Simulation summary

crystal	space group	method	calculated density [g cm⁻³]	energy relative to competing phases [meV per atom]	atomization energy per atom [eV per atom]
orthorhombic Cs₂As₃	Fddd, no. 70	DFT-r2SCAN	4.02	-37	2.58